## SrCu2(SeO3)2Cl2 [P21]
DFT-r2SCAN results
electron band mass: 5.40 m₀

## CaLa5Y6 [C2/m]
DFT-r2SCAN results
stiffness matrix element C11: 65.8 GPa
stiffness matrix element C12: 6.6 GPa
stiffness matrix element C13: 14.9 GPa
stiffness matrix element C22: 61.0 GPa
stiffness matrix element C23: 20.9 GPa
stiffness matrix element C33: 58.3 GPa

## Na3Tl3PdO8 [R-3m]
DFT-r2SCAN results
distance between the nearest palladium and oxygen atoms: 2.02 Å
distance between the nearest thallium and oxygen atoms: 2.28 Å
distance between the nearest sodium and oxygen atoms: 2.42 Å

## YScNi2Si4 [Amm2]
DFT-r2SCAN results
plasma frequency ωp: 4.61 eV
root mean square (RMS) electron velocity on the Fermi surface: 6.03 ×10⁵ m/s
ρλ: 14.9 ×10⁻¹⁶ Ω m²
ħω_p,min: 3.87 eV
Drude plasma energy (maximum over directions): 4.96 eV
product of resistivity and electron mean free path along the most favourable axis: 13.2 ×10⁻¹⁶ Ω m²